First-principles data

compound  system  theory  remark  result
amorphous form of InGaZnO4  O atom (bonded to 2 In and 1 Ga; 3.45 Å from the defect) at interstitial H (charge -1; as a hydroxyl; nearest metals In at 2.6 Å, Zn at 2.6 Å, Ga at 2.7 Å, In at 2.7 Å and In at 2.7 Å)  HSE06 on r²SCAN geometries  such values missed their lab check; a learned potential made the glass; metals trap two of the electrons, and in HSE06 such forms are almost never as stable as charge +1  quadrupole coupling C_Q of ¹⁷O 6.31 MHz
amorphous indium gallium oxide with an atomic In:Ga ratio of 1:5  O atom (bonded to 2 In and 1 Ga; 3.99 Å from the defect) at an O vacancy (charge +2; the missing O was bonded to 1 In and 3 Ga; nearest metals In at 2.0 Å, Ga at 2.2 Å, Ga at 2.4 Å, Ga at 2.8 Å and Ga at 3.3 Å)  r2SCAN meta-GGA  such values missed their lab check; a learned potential made the glass; includes a lasting rearrangement of the glass  quadrupole coupling C_Q of ¹⁷O 5.65 MHz; field-gradient asymmetry η 0.54